First-principles data

Pb3SeTe2 (space group #164) / r²SCAN / lowest optical phonon at the zone centre (negative if imaginary) 19.71 cm⁻¹
AuSnAs (space group C2) / PET-OMat-S (machine-learned potential) / lowest optical phonon at the zone centre (negative if imaginary) 50.21 cm⁻¹
Y2AuPd3 (space group #99) / r²SCAN / lowest optical phonon at the zone centre (negative if imaginary) 52.77 cm⁻¹
SrHfTeO6 (space group #149) / GGA-PBEsol / lowest optical phonon at the zone centre (negative if imaginary) 89.96 cm⁻¹ / mean electronic relative permittivity 3.614 / long-wavelength refractive index (mean over directions) 1.901 / birefringence (extraordinary less ordinary index) -0.241
Zn3STe2 (space group #44) / PET-OMat-S (machine-learned potential) / lowest optical phonon at the zone centre (negative if imaginary) 52.24 cm⁻¹
Ge5SnSe4Te2 (space group #25) / PET-OMAD-S (machine-learned potential) / lowest optical phonon at the zone centre (negative if imaginary) -124.4 cm⁻¹
V6PdPt (space group Pm-3) / SevenNet-l3i5 (machine-learned potential) / lowest optical phonon at the zone centre (negative if imaginary) 96.01 cm⁻¹
YAuO2 (space group #194), uniaxial strain ∥ [11-20]: +1.5% / GGA-PBEsol / lowest optical phonon at the zone centre (negative if imaginary) 20.63 cm⁻¹ / mean electronic relative permittivity 5.651 / long-wavelength refractive index (mean over directions) 2.377
Ca4RhAl3 (space group #25) / SevenNet-l3i5 (machine-learned potential) / lowest optical phonon at the zone centre (negative if imaginary) 49.58 cm⁻¹
CsKSb3 (space group #69) / PET-MAD-S 1.6 (machine-learned potential) / lowest optical phonon at the zone centre (negative if imaginary) 34.83 cm⁻¹
Sc5Hf3As8 (space group #166) / SevenNet-l3i5 (machine-learned potential) / lowest optical phonon at the zone centre (negative if imaginary) -39.57 cm⁻¹
Zn3N2 (space group Fmmm) / PET-MAD-S 1.6 (machine-learned potential) / lowest optical phonon at the zone centre (negative if imaginary) 113.4 cm⁻¹
La2ScInN (space group #123) / PET-OMat-S (machine-learned potential) / lowest optical phonon at the zone centre (negative if imaginary) 71.50 cm⁻¹
Nb7W5 (space group #65) / PET-OMat-S (machine-learned potential) / lowest optical phonon at the zone centre (negative if imaginary) 67.87 cm⁻¹
Fe2Pt5Ni3 (space group #12) / MACE-MPA-0 (machine-learned potential) / lowest optical phonon at the zone centre (negative if imaginary) 67.44 cm⁻¹
RbReO4 (space group I41/a), +3% biaxial strain in the (100) plane / GGA-PBEsol / lowest optical phonon at the zone centre (negative if imaginary) 38.58 cm⁻¹ / mean electronic relative permittivity 2.616 / long-wavelength refractive index (mean over directions) 1.617
RbMgLiTe2 (space group #119) / AM05 / lowest optical phonon at the zone centre (negative if imaginary) 44.38 cm⁻¹
CoPtGeSi (space group Pmc21) / PET-OMat-S (machine-learned potential) / lowest optical phonon at the zone centre (negative if imaginary) 71.12 cm⁻¹
Ti5W4Ir (space group #123) / HSE / lowest optical phonon at the zone centre (negative if imaginary) 42.66 cm⁻¹
BaCd2P2 (space group #164) / GGA-PBEsol / lowest optical phonon at the zone centre (negative if imaginary) 67.25 cm⁻¹
LuPt5As (space group P4/mmm) / PET-OMat-S (machine-learned potential) / lowest optical phonon at the zone centre (negative if imaginary) 76.25 cm⁻¹
Co2AuSn (space group #123), -2% biaxial strain parallel to (100) / PET-OMat-S (machine-learned potential) / lowest optical phonon at the zone centre (negative if imaginary) 85.88 cm⁻¹
W2Ru7Ir (space group #156) / SevenNet-0 (machine-learned potential) / lowest optical phonon at the zone centre (negative if imaginary) 21.23 cm⁻¹
Y2Zn2Cu (space group C2/m) / GGA-PBEsol / lowest optical phonon at the zone centre (negative if imaginary) 69.15 cm⁻¹